Calculated properties

We ran DD-RSH-CAM on a F-on-Se substitution (F_Se) in Sr₆SeS₅ (space group C2/m, no. 12) and found that its (+/0) thermodynamic transition level above the valence band edge is 3.77 eV and its (+/0) thermodynamic transition level below the conduction band edge is 0.38 eV.

We ran DFT-HSE06 on a N-on-O substitution (N_O) in SrGa₂O₄ (space group P2₁/c, no. 14) (site 4e at 0.45 0.14 0.47) and found that its (0/-) thermodynamic transition level above the valence band edge is 3.03 eV and its (0/-) thermodynamic transition level below the conduction band edge is 1.54 eV.

We ran DFT-HSE06 on a La-on-Ca substitution (La_Ca) in SrCaZnP₂ (space group Cmc2₁, no. 36) and found that its (+/0) thermodynamic transition level above the valence band edge is 0.97 eV and its (+/0) thermodynamic transition level below the conduction band edge is 0.03 eV.

We ran DD-RSH-CAM on a Li-on-Sr substitution (Li_Sr) in γ-Sr₂GeSe₄ (site 4b at 0.25 0.19 0.45) (remark: further charges may be stable) and found that its (+/0) thermodynamic transition level above the valence band edge is 0.51 eV, its (+/0) thermodynamic transition level below the conduction band edge is 2.78 eV, its (0/-) thermodynamic transition level above the valence band edge is 0.64 eV and its (0/-) thermodynamic transition level below the conduction band edge is 2.65 eV.

We ran DFT-HSE06 on a F-on-S substitution (F_S) in 15R-ZnS (site 3a at 0 0 0.58) and found that its (+/-) thermodynamic transition level above the valence band edge is 2.63 eV and its (+/-) thermodynamic transition level below the conduction band edge is 0.79 eV.

We ran DFT-HSE06 on Zr on Si's site in HfSiO4 (space group I41/amd) and found that its (0/2-) thermodynamic transition level above the valence band edge is 6.55 eV, its (0/2-) thermodynamic transition level below the conduction band edge is 0.68 eV, its (2-/3-) thermodynamic transition level above the valence band edge is 7.04 eV and its (2-/3-) thermodynamic transition level below the conduction band edge is 0.19 eV.

We ran r²SCAN+rVV10 with HSE06 band edges on interstitial Te (Teᵢ) in Zn₃BeTe₄ (space group I4̄2m, no. 121) (remark: further charges may be stable) and found that its (+/0) thermodynamic transition level above the valence band edge is 0.36 eV, its (+/0) thermodynamic transition level below the conduction band edge is 2.42 eV, its (0/2-) thermodynamic transition level above the valence band edge is 2.30 eV and its (0/2-) thermodynamic transition level below the conduction band edge is 0.48 eV.

When P on the In site (P_In) in Ca₃InP₃ (space group Pnma, no. 62) is calculated with r²SCAN with HSE06 band edges (remark: further charges may be stable), the (2+/0) thermodynamic transition level above the valence band edge is 0.66 eV, the (2+/0) thermodynamic transition level below the conduction band edge is 1.02 eV, the (0/-) thermodynamic transition level above the valence band edge is 1.13 eV, the (0/-) thermodynamic transition level below the conduction band edge is 0.55 eV, the (-/2-) thermodynamic transition level above the valence band edge is 1.28 eV and the (-/2-) thermodynamic transition level below the conduction band edge is 0.39 eV.

We ran r²SCAN+rVV10 with HSE06 band edges on Sr on Ag's site in Ag2CdSnS4 (space group Pc) (site 2a at 0 0.16 0) and found that its (+/0) thermodynamic transition level above the valence band edge is 1.56 eV and its (+/0) thermodynamic transition level below the conduction band edge is 0.02 eV.

When interstitial H (Hᵢ) in WMoSe₄ (space group P6̄m2, no. 187) is calculated with r²SCAN+rVV10 with HSE06 band edges (remark: further charges may be stable), the (+/-) thermodynamic transition level above the valence band edge is 1.33 eV and the (+/-) thermodynamic transition level below the conduction band edge is 0.09 eV.

We ran DFT-HSE06 on interstitial N (Nᵢ) in wurtzite AlN (space group P6₃mc, no. 186) and found that its (2+/+) thermodynamic transition level above the valence band edge is 0.42 eV, its (2+/+) thermodynamic transition level below the conduction band edge is 5.18 eV, its (+/0) thermodynamic transition level above the valence band edge is 2.22 eV, its (+/0) thermodynamic transition level below the conduction band edge is 3.38 eV, its (0/-) thermodynamic transition level above the valence band edge is 2.74 eV and its (0/-) thermodynamic transition level below the conduction band edge is 2.86 eV.

When Ge on the N site (Ge_N) in BeGeN₂ (space group Pna2₁, no. 33) (site 4a at 0.09 0.63 0.39) is calculated with r²SCAN with HSE06 band edges (remark: further charges may be stable), the (3+/2+) thermodynamic transition level above the valence band edge is 0.78 eV, the (3+/2+) thermodynamic transition level below the conduction band edge is 4.25 eV, the (2+/+) thermodynamic transition level above the valence band edge is 1.12 eV, the (2+/+) thermodynamic transition level below the conduction band edge is 3.91 eV, the (+/0) thermodynamic transition level above the valence band edge is 1.98 eV and the (+/0) thermodynamic transition level below the conduction band edge is 3.05 eV.